{"compound": "MgPtZn4", "space_group": "P6/mmm", "method": "DFT-r2SCAN", "real part of the dielectric function at 633 nm": -15, "ε″(633 nm)": 23}
{"compound": "Ca2SnGe2", "space_group": "P4/mbm", "method": "DFT-r2SCAN", "real part of the dielectric function at 633 nm": -3.0, "ε″(633 nm)": 26}
{"compound": "MoRh2Pd", "space_group": "Pmmn", "method": "DFT-r2SCAN", "real part of the dielectric function at 633 nm": 4.5, "ε″(633 nm)": 51}
{"compound": "YNiPt", "space_group": "Imma", "method": "DFT-r2SCAN", "real part of the dielectric function at 633 nm": -1.3, "ε″(633 nm)": 30}
{"compound": "Ti2Zn3Ga3", "space_group": "Pmmm", "method": "DFT-r2SCAN", "real part of the dielectric function at 633 nm": 8.6, "ε″(633 nm)": 21}
{"compound": "Pd15GaBi4", "space_group": "P4/mmm", "method": "DFT-r2SCAN", "real part of the dielectric function at 633 nm": -7.8, "ε″(633 nm)": 39}
{"compound": "La3Zn3Ge2", "space_group": "Cmcm", "method": "DFT-r2SCAN", "real part of the dielectric function at 633 nm": 3.9, "ε″(633 nm)": 18}
{"compound": "TaNb5W6", "space_group": "Immm", "method": "DFT-r2SCAN", "real part of the dielectric function at 633 nm": -4.6, "ε″(633 nm)": 18}
{"compound": "Cu3TiS4", "space_group": "P-43m", "method": "DFT-r2SCAN", "real part of the dielectric function at 633 nm": 10, "ε″(633 nm)": 10}
{"compound": "Sr2Cu6As3", "space_group": "P-62m", "method": "DFT-r2SCAN", "real part of the dielectric function at 633 nm": 7.4, "ε″(633 nm)": 13}
{"compound": "Zr5Pb3Te", "space_group": "P63/mcm", "method": "DFT-r2SCAN", "real part of the dielectric function at 633 nm": 2.0, "ε″(633 nm)": 16}
{"compound": "Au4Zn", "space_group": "I4/m", "method": "DFT-r2SCAN", "real part of the dielectric function at 633 nm": -14, "ε″(633 nm)": 3.0}
{"compound": "Fe2IrB", "space_group": "Cmcm", "method": "DFT-r2SCAN", "real part of the dielectric function at 633 nm": -0.29, "ε″(633 nm)": 27}
{"compound": "SrMgCuZn2", "space_group": "Imm2", "method": "DFT-r2SCAN", "real part of the dielectric function at 633 nm": -15, "ε″(633 nm)": 6.5}
{"compound": "YNi2Sn", "space_group": "Fm-3m", "method": "DFT-r2SCAN", "real part of the dielectric function at 633 nm": -4.7, "ε″(633 nm)": 16}
{"compound": "Ac2Mg6Si3", "space_group": "P-62m", "method": "DFT-r2SCAN", "real part of the dielectric function at 633 nm": 11, "ε″(633 nm)": 36}
{"compound": "Zr3TaRu4", "space_group": "R-3m", "method": "DFT-r2SCAN", "real part of the dielectric function at 633 nm": 7.3, "ε″(633 nm)": 23}
{"compound": "Y5ZnGa2", "space_group": "I4/mcm", "method": "DFT-r2SCAN", "real part of the dielectric function at 633 nm": -8.3, "ε″(633 nm)": 10}
{"compound": "Hf2ReRh", "space_group": "Fm-3m", "method": "DFT-r2SCAN", "real part of the dielectric function at 633 nm": -1.8, "ε″(633 nm)": 25}
{"compound": "LuTaB4", "space_group": "Immm", "method": "DFT-r2SCAN", "real part of the dielectric function at 633 nm": -0.78, "ε″(633 nm)": 21}
{"compound": "NdAu2Si2", "space_group": "I4/mmm", "method": "DFT-r2SCAN", "real part of the dielectric function at 633 nm": 3.7, "ε″(633 nm)": 18}
{"compound": "Sc2PdPt2Zn", "space_group": "Ibam", "method": "DFT-r2SCAN", "real part of the dielectric function at 633 nm": -2.4, "ε″(633 nm)": 26}
{"compound": "ScIr2PdB", "space_group": "P4/mmm", "method": "DFT-r2SCAN", "real part of the dielectric function at 633 nm": 13, "ε″(633 nm)": 29}
{"compound": "Sr3Cu2Si2", "space_group": "C2/m", "method": "DFT-r2SCAN", "real part of the dielectric function at 633 nm": 5.8, "ε″(633 nm)": 15}
{"compound": "TaS2", "space_group": "C2/m", "method": "r2SCAN+rVV10", "real part of the dielectric function at 633 nm": -3.0, "ε″(633 nm)": 11}
{"compound": "SrAgGe", "space_group": "P-6m2", "method": "DFT-r2SCAN", "real part of the dielectric function at 633 nm": 16, "ε″(633 nm)": 15}
{"compound": "Nb2Pd", "space_group": "P4/nmm", "method": "DFT-r2SCAN", "real part of the dielectric function at 633 nm": -0.23, "ε″(633 nm)": 32}
{"compound": "Bi5Se5S2", "space_group": "C2/m", "method": "r2SCAN+rVV10", "real part of the dielectric function at 633 nm": 20, "ε″(633 nm)": 13}
{"compound": "L12 Ti3Al", "method": "DFT-r2SCAN", "real part of the dielectric function at 633 nm": -0.15, "ε″(633 nm)": 24}
{"compound": "CeOsSi3", "space_group": "I4mm", "method": "DFT-r2SCAN", "real part of the dielectric function at 633 nm": 2.5, "ε″(633 nm)": 21}
{"compound": "CaNi2P2", "space_group": "I4/mmm", "method": "DFT-r2SCAN", "real part of the dielectric function at 633 nm": 1.5, "ε″(633 nm)": 11}
{"compound": "Mg4RhAu", "space_group": "C2/m", "method": "DFT-r2SCAN", "real part of the dielectric function at 633 nm": -4.3, "ε″(633 nm)": 15}